{"formula": "amorphous In-Ga mixed oxide with a molar In-to-Ga ratio of 3:1", "case": "O atom (bonded to 4 In; 2.78 Å from the defect) at interstitial H (charge -1; as H on metal; nearest metals In at 1.8 Å, In at 2.1 Å, In at 3.1 Å, In at 3.5 Å and In at 3.7 Å)", "xc": "r2SCAN", "remark": "not checked against measurements; a learned potential made the glass; usually not the lowest form at this charge; without the cell's charged background, about 0.2 eV higher per unit of positive charge; with the core hole its sign may differ", "O 1s XPS binding energy shift (initial-state approximation) referenced to the mean of all O sites in the defect-free film [eV]": -0.36, "O 1s BE shift (initial state only, same atom, defective minus pristine) [eV]": -0.29}
{"formula": "amorphous In-Ga mixed oxide with a molar In-to-Ga ratio of 1:1", "case": "O atom (bonded to 2 In and 2 Ga; 2.72 Å from the defect) at an O vacancy (charge 0; the missing O was bonded to 1 In and 2 Ga; nearest metals Ga at 1.7 Å, Ga at 1.7 Å, In at 2.5 Å, In at 2.9 Å and Ga at 3.2 Å)", "xc": "r2SCAN", "remark": "not checked against measurements; a learned potential made the glass; with the core hole its sign may differ", "O 1s XPS binding energy shift (initial-state approximation) referenced to the mean of all O sites in the defect-free film [eV]": -0.21, "O 1s BE shift (initial state only, same atom, defective minus pristine) [eV]": -0.31}
{"formula": "amorphous InGaZnO4 quenched at 3 K/ps", "case": "O atom (bonded to 1 In, 1 Ga and 1 Zn; 2.73 Å from the defect) at an O vacancy (charge 0; the missing O was bonded to 1 In, 1 Ga and 2 Zn; nearest metals Ga at 1.5 Å, Zn at 1.5 Å, In at 2.2 Å, Zn at 2.5 Å and Zn at 3.6 Å)", "xc": "r2SCAN", "remark": "not checked against measurements; a learned potential made the glass; with the core hole its sign may differ", "O 1s XPS binding energy shift (initial-state approximation) referenced to the mean of all O sites in the defect-free film [eV]": -0.09, "O 1s BE shift (initial state only, same atom, defective minus pristine) [eV]": 0.12}
{"formula": "amorphous mixed oxide of indium, gallium and zinc in the atomic proportions 3:2:1", "case": "O atom (bonded to 2 Ga and 1 Zn; 3.88 Å from the defect) at an O vacancy holding one H (charge -1; as H on metal; the missing O was bonded to 2 In and 2 Ga; nearest metals In at 2.0 Å, In at 2.3 Å, Ga at 2.3 Å, Ga at 2.3 Å and In at 2.9 Å)", "xc": "r2SCAN", "remark": "not checked against measurements; a learned potential made the glass; it may ionize in a larger cell; metals trap two of the electrons, and in HSE06 such forms are almost never as stable as charge +1; without the cell's charged background, about 0.2 eV higher per unit of positive charge; with the core hole its sign may differ", "O 1s XPS binding energy shift (initial-state approximation) referenced to the mean of all O sites in the defect-free film [eV]": 0.42, "O 1s BE shift (initial state only, same atom, defective minus pristine) [eV]": 0.10}
{"formula": "amorphous In-Zn mixed oxide with a molar In-to-Zn ratio of 1:3", "case": "O atom (bonded to 3 In and 1 Zn; 2.56 Å from the defect) at an O vacancy (charge +2; the missing O was bonded to 1 In and 3 Zn; nearest metals Zn at 2.1 Å, In at 2.2 Å, Zn at 2.3 Å, Zn at 2.4 Å and In at 3.4 Å)", "xc": "r2SCAN", "remark": "not checked against measurements; a learned potential made the glass; includes a lasting rearrangement of the glass; without the cell's charged background, about 0.2 eV higher per unit of positive charge; with the core hole its sign may differ", "O 1s XPS binding energy shift (initial-state approximation) referenced to the mean of all O sites in the defect-free film [eV]": 0.04, "O 1s BE shift (initial state only, same atom, defective minus pristine) [eV]": 0.18}
{"formula": "amorphous mixed oxide of indium, gallium and zinc in the atomic proportions 2:2:1", "case": "O atom (bonded to 3 Ga; 3.59 Å from the defect) at interstitial H (charge -1; as a hydroxyl; nearest metals Zn at 2.5 Å, Ga at 2.5 Å, In at 2.7 Å, Ga at 2.8 Å and Ga at 2.8 Å)", "xc": "r2SCAN", "remark": "not checked against measurements; a learned potential made the glass; metals trap two of the electrons, and in HSE06 such forms are almost never as stable as charge +1; without the cell's charged background, about 0.2 eV higher per unit of positive charge; with the core hole its sign may differ", "O 1s XPS binding energy shift (initial-state approximation) referenced to the mean of all O sites in the defect-free film [eV]": 0.59, "O 1s BE shift (initial state only, same atom, defective minus pristine) [eV]": 0.02}
{"formula": "amorphous mixed oxide of indium, gallium and zinc in the atomic proportions 5:1:6", "case": "O atom (bonded to 2 In and 2 Zn; 3.12 Å from the defect) at an O vacancy (charge +2; the missing O was bonded to 1 In and 3 Zn; nearest metals Zn at 1.8 Å, Zn at 2.4 Å, Zn at 2.5 Å, Zn at 2.9 Å and In at 3.2 Å)", "xc": "r2SCAN", "remark": "not checked against measurements; a learned potential made the glass; without the cell's charged background, about 0.2 eV higher per unit of positive charge; with the core hole its sign may differ", "O 1s XPS binding energy shift (initial-state approximation) referenced to the mean of all O sites in the defect-free film [eV]": -0.07, "O 1s BE shift (initial state only, same atom, defective minus pristine) [eV]": -0.34}
{"formula": "amorphous mixed oxide of indium, gallium and zinc in the atomic proportions 1:1:4", "case": "O atom (bonded to 1 In and 3 Zn; 3.41 Å from the defect) at an O vacancy (charge +2; the missing O was bonded to 1 In and 3 Zn; nearest metals Zn at 2.0 Å, Zn at 2.3 Å, In at 2.4 Å, Zn at 2.6 Å and Zn at 3.3 Å)", "xc": "r2SCAN", "remark": "not checked against measurements; a learned potential made the glass; without the cell's charged background, about 0.2 eV higher per unit of positive charge; with the core hole its sign may differ", "O 1s XPS binding energy shift (initial-state approximation) referenced to the mean of all O sites in the defect-free film [eV]": 0.17, "O 1s BE shift (initial state only, same atom, defective minus pristine) [eV]": -0.06}
{"formula": "amorphous mixed oxide of indium, gallium and zinc in the atomic proportions 3:1:2", "case": "O atom (bonded to 2 In, 1 Ga and 1 Zn; 2.97 Å from the defect) at an O vacancy holding one H (charge +1; as H on metal; the missing O was bonded to 2 In and 2 Zn; nearest metals Zn at 1.9 Å, In at 2.1 Å, In at 2.9 Å, Zn at 3.1 Å and Ga at 3.1 Å)", "xc": "r2SCAN", "remark": "not checked against measurements; a learned potential made the glass; without the cell's charged background, about 0.2 eV higher per unit of positive charge; with the core hole its sign may differ", "O 1s XPS binding energy shift (initial-state approximation) referenced to the mean of all O sites in the defect-free film [eV]": -0.40, "O 1s BE shift (initial state only, same atom, defective minus pristine) [eV]": -0.10}
{"formula": "amorphous mixed oxide of indium, gallium and zinc in the atomic proportions 1:1:2", "case": "O atom (bonded to 2 In, 1 Ga and 1 Zn; 3.90 Å from the defect) at interstitial H (charge +1; as a hydroxyl; nearest metals Ga at 2.4 Å, Ga at 2.6 Å, In at 2.8 Å, Zn at 3.1 Å and In at 3.3 Å)", "xc": "r2SCAN", "remark": "not checked against measurements; a learned potential made the glass; without the cell's charged background, about 0.2 eV higher per unit of positive charge; with the core hole its sign may differ", "O 1s XPS binding energy shift (initial-state approximation) referenced to the mean of all O sites in the defect-free film [eV]": -0.22, "O 1s BE shift (initial state only, same atom, defective minus pristine) [eV]": 0.49}
{"formula": "amorphous mixed oxide of indium, gallium and zinc in the atomic proportions 5:1:3", "case": "O atom (neighbours Zn at 1.91 Å (which has 4 O), In at 2.07 Å (5 O), In at 2.18 Å (6 O); 2.35 Å from the defect) at an O vacancy holding one H (charge +1; as H on metal; the missing O was bonded to 2 In, 1 Ga and 1 Zn; nearest metals In at 2.0 Å, In at 2.2 Å, Zn at 2.5 Å, Ga at 2.8 Å and Zn at 3.6 Å)", "xc": "r2SCAN", "remark": "not checked against measurements; a learned potential made the glass; the structure isn't a minimum in HSE06; without the cell's charged background, about 0.2 eV higher per unit of positive charge; with the core hole its sign may differ", "O 1s XPS binding energy shift (initial-state approximation) referenced to the mean of all O sites in the defect-free film [eV]": -0.34, "O 1s BE shift (initial state only, same atom, defective minus pristine) [eV]": 0.42}
{"formula": "amorphous In-Ga-Zn oxide (In:Ga:Zn = 1:3:2)", "case": "O atom (bonded to 3 Ga; 3.24 Å from the defect) at an O vacancy holding one H (charge -1; as H on metal; the missing O was bonded to 1 In, 1 Ga and 2 Zn; nearest metals Zn at 1.4 Å, Ga at 1.6 Å, Zn at 2.3 Å, In at 2.4 Å and Ga at 3.4 Å)", "xc": "r2SCAN", "remark": "not checked against measurements; a learned potential made the glass; it may ionize in a larger cell; metals trap two of the electrons, and in HSE06 such forms are almost never as stable as charge +1; without the cell's charged background, about 0.2 eV higher per unit of positive charge; with the core hole its sign may differ", "O 1s XPS binding energy shift (initial-state approximation) referenced to the mean of all O sites in the defect-free film [eV]": 0.70, "O 1s BE shift (initial state only, same atom, defective minus pristine) [eV]": -0.04}
{"formula": "amorphous In-Zn mixed oxide with a molar In-to-Zn ratio of 2:1", "case": "O atom (bonded to 3 In and 1 Zn; 3.02 Å from the defect) at interstitial H (charge +1; as a hydroxyl; nearest metals Zn at 2.4 Å, Zn at 2.5 Å, In at 2.6 Å, In at 2.7 Å and In at 2.9 Å)", "xc": "r2SCAN", "remark": "not checked against measurements; a learned potential made the glass; without the cell's charged background, about 0.2 eV higher per unit of positive charge; with the core hole its sign may differ", "O 1s XPS binding energy shift (initial-state approximation) referenced to the mean of all O sites in the defect-free film [eV]": -0.04, "O 1s BE shift (initial state only, same atom, defective minus pristine) [eV]": 0.07}
{"formula": "SiO2 on InGaZnO4 (both amorphous)", "case": "model's only O atom bonded to one Si and one Zn in the amorphous SiO2 in a stack", "xc": "PBEsol on HSE06 geometries", "remark": "atoms' shifts narrowly missed their lab check; one small model of the interface; includes this model's interface dipole", "O 1s ΔBE (initial state) vs. the a-InGaZnO4 interior average [eV]": -1.10}
{"formula": "amorphous mixed oxide of indium, gallium and zinc in the atomic proportions 2:1:2", "case": "O atom (bonded to 1 In, 1 Ga and 2 Zn; to 1 In, 1 Ga and 3 Zn without the defect; 3.41 Å from the defect) at an O vacancy (charge +2; the missing O was bonded to 1 In and 2 Ga; nearest metals Ga at 2.6 Å, In at 2.7 Å, Ga at 2.8 Å, Zn at 3.3 Å and Ga at 3.3 Å)", "xc": "r2SCAN", "remark": "not checked against measurements; a learned potential made the glass; without the cell's charged background, about 0.2 eV higher per unit of positive charge; with the core hole its sign may differ", "O 1s XPS binding energy shift (initial-state approximation) referenced to the mean of all O sites in the defect-free film [eV]": -0.37, "O 1s BE shift (initial state only, same atom, defective minus pristine) [eV]": 0.15}
{"formula": "amorphous Ga-Zn oxide (Ga:Zn = 1:1)", "case": "O atom (bonded to 1 Ga and 3 Zn; to 1 Ga and 2 Zn without the defect; 3.38 Å from the defect) at an O vacancy (charge 0; the missing O was bonded to 1 Ga and 3 Zn; nearest metals Ga at 1.6 Å, Zn at 1.8 Å, Zn at 2.5 Å, Zn at 2.7 Å and Ga at 3.6 Å)", "xc": "r2SCAN", "remark": "not checked against measurements; a learned potential made the glass; with the core hole its sign may differ", "O 1s XPS binding energy shift (initial-state approximation) referenced to the mean of all O sites in the defect-free film [eV]": 0.38, "O 1s BE shift (initial state only, same atom, defective minus pristine) [eV]": 0.28}